When C6H7ClCoN2O3 in P21/c, #14 is calculated with r²SCAN+rVV10, the distance between the nearest oxygen and hydrogen atoms is 0.99 Å, the distance between the nearest carbon and hydrogen atoms is 1.08 Å, the distance between the nearest carbon and oxygen atoms is 1.25 Å, the distance between the nearest carbon and nitrogen atoms is 1.33 Å, the distance between the nearest hydrogen and chlorine atoms is 2.03 Å and the distance between the nearest cobalt and oxygen atoms is 2.04 Å.
When Ti6MnFe5 in Immm is calculated with r²SCAN, the distance between the nearest titanium and iron atoms is 2.54 Å and the distance between the nearest titanium and manganese atoms is 2.54 Å.
When Li3PaBr2Cl6 in C2/m is calculated with r²SCAN+rVV10, the distance between the nearest lithium and bromine atoms is 2.54 Å and the distance between the nearest protactinium and chlorine atoms is 2.55 Å.
When AcTc2O8I in P-3m1 is calculated with r²SCAN, the distance between the nearest technetium and oxygen atoms is 1.68 Å, the distance between the nearest actinium and oxygen atoms is 2.58 Å and the distance between the nearest actinium and iodine atoms is 3.34 Å.
When Sc2CuAu in Fm-3m, #225 is calculated with r²SCAN, the distance between the nearest scandium and gold atoms is 2.87 Å and the distance between the nearest scandium and copper atoms is 2.87 Å.
We ran r²SCAN on Cu10ZnFe4Sn5S20 in I-42m, #121 and found that its distance between the nearest copper and sulfur atoms is 2.29 Å, its distance between the nearest iron and sulfur atoms is 2.31 Å, its distance between the nearest zinc and sulfur atoms is 2.35 Å and its distance between the nearest tin and sulfur atoms is 2.44 Å.
We ran r²SCAN on SrAu4Zn2 in I4/mmm, #139 and found that its shortest Zn–Zn distance is 2.67 Å, its shortest Au–Au distance is 2.79 Å and its distance between the nearest strontium and gold atoms is 3.02 Å.
When KC3O5N4H in P-1 is calculated with r²SCAN, the distance between the nearest carbon and hydrogen atoms is 1.08 Å, the distance between the nearest oxygen and nitrogen atoms is 1.24 Å, the distance between the nearest carbon and nitrogen atoms is 1.29 Å, the distance between the nearest carbon and oxygen atoms is 1.33 Å and the distance between the nearest potassium and oxygen atoms is 2.73 Å.